DFT results

When orthorhombic WTiO4 (space group Cmmm) is calculated with PW91, the mean density of states in a window of roughly ±0.2 eV centred on E_F is 0.596 states/eV per atom. We ran LDA on orthorhombic BaSrTiSnO6 (space group Pmmm) (+2.4% biaxial strain in the (100) plane) and found that its hole eff. mass (directional harmonic avg.) is 1.085 m_e and its average in-plane stress (tensile positive) is 8.069 GPa.